| formula | space group | case | functional | result |
|---|---|---|---|---|
| V5P4Br4 | Cm | +2% biaxial strain in the (001) plane | DFT (PBE) | lattice parameter a 12.26 Å; unit-cell parameter b 6.888 Å; lattice parameter c 8.483 Å; ρ 4.585 g/cm3; mean nearest-neighbour distance 2.403 Å; shortest bond length from P to its first coordination sphere 2.265 Å |
| orthorhombic TaWMoP3 | Amm2 | +2.4% uniaxial strain along [100] | DFT (PBEsol) | lattice parameter a 3.291 Å; unit-cell parameter b 3.210 Å; lattice parameter c 16.71 Å; ρ 10.42 g/cm3; mean nearest-neighbour distance 2.473 Å; shortest bond length from W to its first coordination sphere 2.465 Å |
| monoclinic ordered Sn1.5Ge1.5N4 | C2 | - | r2SCAN meta-GGA | lattice parameter a 10.02 Å; unit-cell parameter b 7.193 Å; lattice parameter c 7.014 Å; ρ 6.239 g/cm3; mean nearest-neighbour distance 1.888 Å; β (conventional cell) 133.8 ° |
| monoclinic Hf2Zr2Ni2In5 | P2/m | - | DFT (PBE) | lattice parameter a 7.531 Å; unit-cell parameter b 3.312 Å; lattice parameter c 9.030 Å; β (conventional cell) 95.10 ° |